Calculations on a (10$\bar{1}$) slab of Ti$_{5}$Bi$_{2}$O$_{13}$ in P$\bar{1}$, triclinic with r2SCAN+rVV10 yield a surface energy σ of 1.2 J m-2.
With DFT-r2SCAN, we obtain for the (102) surface of CuMnSe2 in I-42d a surface energy σ of 0.5 J m-2.